Simulation summary

| compound | case | theory | remark | XPS binding-energy shift of Si 2p from the same atom's defect-free value [eV] |
|---|---|---|---|---|
| SiO$_{2}$ (nitrided) on SiC (4H polytype, polar planes) | Si atom (bonded to 4 C at 1.86 to 1.95 Å; 2.5 Å from the defect's centre; 0.7 Å into the 4H-SiC from the interface at the Si face (0001) of 4H-SiC) at interstitial H (charge 0; spin moment 1 μB; 1.1 Å into the amorphous SiO2 from the interface at the Si face (0001) of 4H-SiC) in a stack | HSE06 ΔSCF | atoms' shifts narrowly missed their lab check; one small model of the interface; the mean of any spin-split line; the frozen core made Si's shifts 12% too large in test molecules | -0.08 |